Calculated properties

## V_N–F complex near the Al2O3/GaN(0001) interface, distance from interface 1 4.1 Å, within GaN, (0001) Ga-face in contact with Al2O3
TASK results
remark: one site in one model; a metastable level in HSE06; the same calculation in HSE06 missed its lab check
E(+2/+1) − EV, with EV of GaN: 2.57 eV
E(+1/0) − EV, with EV of GaN: 2.10 eV

## N-vacancy–2F complex near the interface of a Si3N4 overlayer on the polar GaN faces, distance from interface 1 1.4 Å, within GaN, (0001) Ga-face in contact with Si3N4
HISS results
remark: one site in one model; a metastable level in HSE06; the defect moves or rebonds away from this site; the same calculation in HSE06 missed its lab check
E(+1/0) − EV, with EV of GaN: 3.86 eV
E(0/-1) − EV, with EV of GaN: 3.28 eV

## Ga dangling bond with three N back-bonds plus an added Cl atom near the interface between SiO2 and GaN(1-100), 0.6 Å from interface 1 on the GaN side
DFT-HSE06 results
remark: one site in one model; a metastable level; a lower structure may be missing; this method missed its lab check
E(+1/0) − EV, with EV of GaN: 0.21 eV

## H_i near the interface of Al0.5Ga0.5N grown pseudomorphically on GaN(0001), Ga-polar (0001) GaN/Al0.5Ga0.5N interface 1, 6.3 Å into the Al0.5Ga0.5N, charge +1 bonded to 1 Ga and 1 N, charge -1 bonded to 1 Al and 2 Ga
DFT-r2SCAN results
remark: one site in one model; one charge is only metastable; the H stays a proton, with its electrons on the stack's own atoms; its depth differs with its charge; the same calculation in HSE06 missed its lab check
E(+1/0) − EV, with EV of GaN: 3.10 eV

## interstitial H near the interface of Al2SiO5 on GaN(0001), 3.3 Å into the amorphous Al2SiO5 from interface 2, the N face, (000-1), of GaN against Al2SiO5, bonded to 1 O at charge +1, bonded to 2 Al at charge -1
DFT-HSE06 results
remark: one site in one model; a metastable level; includes a wider rearrangement of the stack; not converged with the cell's size; this method missed its lab check
E(0/-1) − EV, with EV of GaN: 0.83 eV
trap level (0/-1) below EC of GaN: 2.38 eV
0/-1 trap level above the valence band edge of amorphous Al2SiO5: 1.73 eV
trap level (0/-1) below EC of a-Al2SiO5: 3.98 eV

## V_Ga-H complex near the interface of coherently strained Al0.25Ga0.75N on GaN(0001), 4.2 Å into the Al0.25Ga0.75N from interface 1, the Ga face, (0001), of GaN against Al0.25Ga0.75N
TASK results
remark: one site in one model; a broken-symmetry spin state; the same calculation in HSE06 missed its lab check
E(+1/0) − EV, with EV of GaN: 0.06 eV